| formula | symmetry | case | theory | remark | result |
|---|---|---|---|---|---|
| monoclinic zirconium oxide | P21/c | gold substitutional on zirconium, total magnetization (μB): 1 for q = -4, 0 for q = -5 | DD-r²SCAN | it has rearranged away from the named sites; one charge is never the lowest (negative U); an unsure charge correction; such values missed their lab check | E_rel (q = -4, from the q = -5 geometry) 1.18 eV; SHR in charge state -4, from the geometry of charge state -5 53; ħω_eff, charge state q = -4, along the -4/-5 configuration coordinate 18 meV; E_rel (q = -5, from the q = -4 geometry) 1.47 eV; SHR in charge state -5, from the geometry of charge state -4 57; ħω_eff, charge state q = -5, along the -4/-5 configuration coordinate 22 meV |
| step SiBrN(CH3)2* → N(CH3)2* + SiBr* on the tetragonal polymorph of MoSi2, (110) facet, Mo/Si-terminated | - | - | r²SCAN+rVV10//rev-vdW-DF2 | not checked against measurements | reaction energy relative to isolated adsorbed species, without coadsorbate interactions 0.53 eV |
| Si(100)-(2×1), with one Cl on each dimer atom | - | etch step (*Si)SiCl3 + *Si-Cl → *Si-*Si + SiCl4(g), where the two that stay were already bonded before the step (SiCl4 leaving, with a neighbour's Cl; once the site has reacted with 2 Cl2; Ge in place of one of the site's Si neighbours), 1.18 nm² cell | r²SCAN+rVV10 | this method missed its lab check on desorption; a better way to the gas may need less; a ligand bridges two atoms, which the equation doesn't show; includes the strain of a crowded layer; other bonds change too | energy change on desorption of the gaseous product 0.33 eV |
| gaseous Cd2(C7H14NS2)4 in the saturated vapor over solid Cd2(C7H14NS2)4 (C7H14NS2 has SMILES CC(C)N(C(=S)[S-])C(C)C) | - | molecular crystal, space group P21/c, 2 formula units per primitive cell | rev-vdW-DF2 | this method missed its lab check on differences between like compounds; melting and decomposition are ignored; this method overstates metal-organics' vapor pressures, on average over tenfold; this functional's sublimation energies depend on the pseudopotentials | mole fraction in the saturated vapor at a total pressure of 1 Torr 2.2e-06 |
| amorphous gallium-zinc oxide (5:1 Ga:Zn) | - | Ga atom (bonded to 4 O at 1.83 to 1.86 Å) (the higher in coupling of 2 such), defect-free, melt-quenched sample 6 | HSE06 on r²SCAN geometries | such values missed their lab check; a learned potential made the glass | nuclear quadrupole coupling constant C_Q of ⁷¹Ga 11.8 MHz |
| 4H-SiC(0001):OH, with a 1:1 ratio of OH to top-layer Si atoms | - | ordered monolayer of the aminosilane C15H35NOSi (O-H* + R-SiMe2(NMe2) → O-SiMe2R* + HNMe2, R = 11-hydroxyundecyl), grafting density 2.04 molecules/nm², 1 per simulation cell | r²SCAN+rVV10 on rev-vdW-DF2 geometries | this kind of calculation missed its lab check; on the hexagonally stacked one of this polytype's two terraces; such changes were mostly too negative; the uncoated slab has two close forms, which differ in work function; the reference surface relaxed to a lower form | coating-induced vacuum level shift without band bending 0.18 eV |
| niobium mononitride | Fm-3m | pure shear stress on the (110) plane in the [001] direction | r²SCAN | in r2SCAN the structure is unstable, or nearly so, even before it's strained | linear-elastic shear modulus 66 GPa |
| bare (0001)-oriented cobalt surface | - | surface Co atom (bonded to 9 Co, and to N of the adsorbate; 0.2 Å above the adsorbate-free surface's top heavy atom) beside reacted SiMe3(NHSiMe3) (split into C5H16NSi2 (on Co) and CH3 (on Co)), at a coverage of 0.68/nm² | PBEsol ΔSCF on r²SCAN+rVV10 geometries | its lab check passed, but had no case like this; other products may be lower; about the mean of a spin-split line | ΔBE(Co 2p3/2) vs. the substrate peak -0.13 eV |
| pseudomorphic Si0.5Ge0.5 layer on the Si(001) substrate | - | interstitial H (charge +1; 6.8 Å into the Si from the interface; nearest its centre are H at 0.0 Å, Si at 1.6 Å and Si at 1.6 Å) in a stack | PBEsol on HSE06 geometries | atoms' shifts narrowly missed their lab check; one small model of the interface | mean initial-state Si 2p core-electron binding energy shift (ΔCEBE) induced by the defect on 2 atoms lying 1.6 Å from its centre 0.88 eV; mean initial-state Si 2p core-electron binding energy shift (ΔCEBE) induced by the defect on 2 atoms lying 3.0 Å from its centre 0.32 eV; mean initial-state Si 2p core-electron binding energy shift (ΔCEBE) induced by the defect on 4 atoms lying 3.1 Å from its centre 0.32 eV; mean initial-state Si 2p core-electron binding energy shift (ΔCEBE) induced by the defect on 8 atoms lying 4.0 Å from its centre 0.26 eV |
| the gas-phase dissociation VCl3(NMe2)⁺ → VCl3 + NMe2⁺ (rearranged) | - | - | ωB97M-V//ωB97X-D3(BJ) | not checked against measurements; unsure, as CCSD(T) disagrees; the double hybrid and the other functionals disagree; the ion is at best metastable | dissociation energy D_0 -0.29 eV |
| beta-Si3N4 | P63/m | C on Si's site, net spin 0 μB at charge -2 and 1 μB at charge -3 | r²SCAN | one charge is never the lowest (negative U); one vibration describes it poorly; from an extrapolated curve; such values missed their lab check | SHR in charge state -3, from the geometry of charge state -2 47 |
| solid Cr(C11H14)(CO)3 (C11H14 has SMILES CC1Cc2ccccc2C1C) | - | molecular crystal, space group P212121, 4 formula units per primitive cell | r²SCAN+rVV10//rev-vdW-DF2 | the same calculation in rev-vdW-DF2 missed its lab check on differences between like compounds; melting and decomposition are ignored | log₁₀(P_sat/Pa) at 25 °C -3.1; log₁₀(P_sat/Pa) at 50 °C -1.6; log₁₀(P_sat/Pa) at 100 °C 0.9; log₁₀(P_sat/Pa) at 150 °C 2.7; temperature for a sublimation pressure of 1 Torr 406 K |
| Pca2_1 HfO2 (101) slab in vacuum (8 cation layers) | - | polar axis: c, cell: 1x2 (73 Å²), adsorbates: OH⁻ (positive face) and H⁺ (negative face), pairs per cell: 1 | one-shot HSE06 on r²SCAN+rVV10 orbitals and geometries | not checked against measurements; includes the effect of the field from its faces' net charge; the bare film is only metastable | reaction energy relative to the bare film per pair of charges added to the surfaces, with uptake of H2O (negative if favorable) -3.574 eV |
| niobium diboride | P6/mmm | tantalum diffusion via vacancies, occupying the Nb lattice site, associated with a missing Nb atom | optB86b-vdW on r²SCAN geometries | not checked against measurements; activation energies built on it missed their lab check | migration energy in the (001) plane 6.21 eV; Em (3D), upper bound 8.44 eV; peak energy of the highest impurity–vacancy exchange step, measured from the most strongly bound impurity–vacancy pair 6.21 eV |
| low-density a-InGaZnO4 model with ρ = 5.24 g·cm⁻³ | - | O vacancy holding one H (charge 0; as H on metal; the missing O was bonded to 1 In and 2 Zn; nearest metals Zn at 1.6 Å, Zn at 2.0 Å, In at 2.1 Å, Zn at 3.8 Å and In at 4.0 Å) | HSE06 | not checked against measurements; a learned potential made the glass; it may ionize in a larger cell | E(q) − [E(q+1) + E(q−1)]/2 (positive means charge state q is never stable) 0.24 eV |
| gaseous AlCl(NH2) | - | name: amidochloroaluminium | binary-encounter-Bethe (BEB) theory on G0W0 levels//ωB97X-D3(BJ) | not checked against measurements | Maxwellian electron-impact ionization rate coefficient at Te = 2 eV 3.9e-16 m³/s; Maxwellian electron-impact ionization rate coefficient at Te = 3 eV 2.8e-15 m³/s; Maxwellian electron-impact ionization rate coefficient at Te = 5 eV 1.6e-14 m³/s; Maxwellian electron-impact ionization rate coefficient at Te = 10 eV 7.6e-14 m³/s |
| titanium monosilicide | Pnma | Bi solute, chemical potentials bounded by the elemental phases or spontaneous vacancy formation, competing compounds not considered | r²SCAN | this method missed its lab check; this route is in doubt | Q (V_Si mechanism, equilibrium, Ti-rich, from the most stable site) 3.65 eV; equilibrium Ea for Si-vacancy-assisted diffusion from the ground-state site, Si-rich 5.26 eV |
| S substituting for Ti at the coincidence interface of C54 TiSi2(001) with N-terminated wurtzite AlN(000-1) | - | substituting on the most compressed Ti site, one solute atom per 0.79 nm², matched at 4:9 surface cells, rotated by 0.1°, AlN strained by 2.5% and 1.9%, with a the shortest axis and c the longest | r²SCAN | not checked against measurements; an idealized interface, with no sites tried inside the AlN | impurity segregation energy with respect to a substitutional lattice site in bulk TiSi2 (negative if bound) -1.85 eV |
| the aqueous cleavage of the Si-N bond of SiF3-NHSiF3 (a cluster model of silicon nitride) by water | - | 3 further explicit waters, in pure water, associative path | ωB97M-V/SMD//B3LYP-D4 | this method missed its lab check | ΔG of the reactant complex vs. separated reactants (25 °C) 10.8 kJ mol⁻¹; ΔG_TS1 relative to the sum of the isolated reactants (Si–O bond making, T = 25 °C) 20.1 kJ mol⁻¹; G_rel of the 1st intermediate (adduct, T = 25 °C, referenced to separated reactants) -13.8 kJ mol⁻¹; free energy of intermediate 2 (an adduct) with respect to the isolated reactants at 25 °C -19.4 kJ mol⁻¹; Gibbs free energy of TS3 (2 H transfers) relative to the separated reactants at 25 °C 15.6 kJ mol⁻¹; Gibbs free energy of the third intermediate (adduct) relative to the separated reactants at 25 °C -9.3 kJ mol⁻¹ |
| zirconium diffusion along the CSL heterointerface of Mo(110) and Ti-terminated TiN(111) | - | 14:13 coincidence cell, rotation angle 0.8°, TiN strained by 0.2% and -2.7% | RPBE | the same calculation in r2SCAN missed its lab check; an idealized interface | migration energy of the Zr–vacancy pair on Mo sites along [-111] 1.70 eV; migration energy of the Zr–vacancy pair on Mo sites along [1-12] 1.70 eV |
| InN (0001) face covered with adsorbed hydrogen | - | reaction B(C2H5)3(g) + H* → B(C2H5)2* + C2H6(g) (exchange with a surface group; the molecule's C atom bonds to the surface group's H atom, and the rest of the molecule stays on the surface) at a surface In atom, three-quarters of the surface atoms H-terminated, A = 1.30 nm² per cell | HSE06-D3(BJ)//r²SCAN+rVV10 | not checked against measurements | activation energy from the adsorbed state 0.92 eV; transition state energy with respect to the isolated reactants 0.04 eV; reverse barrier height with respect to the products in their adsorbed state 0.64 eV; energetic span of the reaction path, desorption included (largest rise from any state to a later one) 0.92 eV |
| vanadium disilicide | P6222 | oxygen interstitial migration, highest saddle point along the three-dimensional migration path, O adjacent to 2 Si and 1 V | r²SCAN | - | energy ħω of the lower of the two O modes transverse to the diffusion path (frozen lattice) 75 meV; ħω of O (stiffer of two modes perpendicular to the path, fixed host) 88 meV |
| protolytic elimination of HF from TaClF4 + HCl to form TaCl2F3 in the gas phase | - | - | CCSD(T)//ωB97X-D3(BJ) | the same calculation in ωB97M-V missed its lab check on activation energies; the saddle lies below the separated products; its basis overbinds saddles with such heavy atoms, so the barrier is probably too low | activation enthalpy at 298 K relative to the separated reactants on the singlet surface 18.9 kJ mol⁻¹ |
| antiferrodistortive strontium titanium oxide | - | tungsten substitutional on titanium, charge +1, spin 1/2, about C1 symmetry, nucleus: Ti with 6 O at 1.88 to 2.03 Å, 3.95 Å from the atom with the most spin | HSE06 | hardly checked against measurements for such a metal; much of the isotropic part may be the PAW potential's error; some of the distortion may be the host's own; the orbital term is left out, and may be large | isotropic HFCC of titanium-47 3.26 MHz |
| gas-phase oxidative addition NbCp(CO)3 + CH3OH → NbH(CH3O)Cp(CO)3 | - | - | ωB97X-D3(BJ) | - | first reactant's Hirshfeld charge on niobium 0.40 e; d(O–H) of the reacting bond in the second reactant 0.96 Å; Mayer bond order of the second reactant's reacting oxygen–hydrogen bond 0.98; Hirshfeld atomic charge q(O) in the second reactant -0.26 e |
| amorphous oxide with a metal composition of In:Ga:Zn = 3:2:1 | - | O atom (bonded to 2 In, 1 Ga and 1 Zn; 3.65 Å from the defect) at an O vacancy (charge +2; the missing O was bonded to 2 In, 1 Ga and 1 Zn; nearest metals Ga at 2.0 Å, In at 2.1 Å, Zn at 2.2 Å, In at 2.2 Å and In at 3.4 Å) | r²SCAN | such values missed their lab check; a learned potential made the glass | ¹⁷O quadrupolar coupling constant C_Q -3.02 MHz; η (EFG) 0.78 |
| a rearranged form of bare C54-TiSi2(001), after adsorbing 3.8 N per nm² | - | 1.57 nm² cell | RPBE//r²SCAN+rVV10 | a rebuilt layer, which a real surface needn't reach | φ 4.40 eV; modification-induced work function change, ΔΦ 0.10 eV |
| CO adsorbed on the Mo(110) surface precovered with 8.9 × 10^14 Cl atoms/cm² | - | simulation cell of 1.12 nm² in the surface plane | rev-vdW-DF2 | - | net adsorbate charge (Bader partitioning of the electron density) -0.77 e; adsorption-induced work function shift Δφ 0.23 eV; wavenumber of the stiffest harmonic adsorbate mode 1606 cm⁻¹ |
| surface step IrCl(CO)3* + Al* → Ir(CO)3* + AlCl* on an Ir(111) slab carrying 11.6 preadsorbed Al atoms per nm² | - | simulation cell of 1.03 nm² in the surface plane | harmonic transition-state theory on r²SCAN+rVV10//rev-vdW-DF2 | the same calculation in rev-vdW-DF2 missed its lab check on clean surfaces' barriers; the surface itself rearranges; an adsorbed state may be short-lived; it may split as it lands; the layer rearranges into a higher form than its reference, and a lower one may exist; the barrier may be too high, as the path starts above the reactants' lowest state; the search may have missed a lower arrangement of the layer; the path may rise further; only an estimate, as no saddle converged; may be too fast, as any rise to the separated fragments isn't counted | log₁₀(k1/s⁻¹), forward step, per site with θ = 1 for each adsorbed reactant, T = 200 °C -9.4; log₁₀(k1/s⁻¹), forward step, per site with θ = 1 for each adsorbed reactant, T = 300 °C -5.6; log₁₀(k1/s⁻¹), forward step, per site with θ = 1 for each adsorbed reactant, T = 400 °C -2.8 |
| Mg_Ta in a-TaC | - | site-averaged | RPBE on r²SCAN geometries | not checked against measurements; a learned potential made the glass; some hops don't start from their lowest state; only 2 sites gave a value; sites were chosen for an easy hop of the host's atom | binding energy of the solute–V_Ta pair at neighbouring sites (positive = bound) 0.10 eV |
| hydroxylated wurtzite ZnO(0001) surface with 5.6 OH per nm² in bridge sites | - | C atom (in C4H10AlO; bonded to H, O and 2 C) of the adsorbed product of the step O-H* + AlMe2(OiPr) → O-AlMe(OiPr)* + CH4, at a coverage of 0.92/nm² | HSE06 ΔSCF on r²SCAN+rVV10 geometries | not checked against measurements; the slab has an unscreened polarization field; the product may have lower forms | chemical shift of the C 1s binding energy against C with H, O and 2 C neighbours in a free dimethylaluminium isopropoxide (DMAI) molecule -2.08 eV |
| SiO2/Si0.75Ge0.25(001) strained to Si | - | Si atom (bonded to 3 O at 1.63 to 1.66 Å and 1 Si at 2.56 Å; 1.4 Å from the defect's centre; 3.2 Å into the amorphous SiO2 from the interface) at an O vacancy (charge 0; 2.2 Å into the amorphous SiO2 from the interface) in a stack | HSE06 ΔSCF | atoms' shifts narrowly missed their lab check; one small model of the interface; the alloy is an ordered stand-in; the frozen core made Si's shifts 12% too large in test molecules | Si 2p chemical shift relative to the same atom in the absence of the defect -0.74 eV |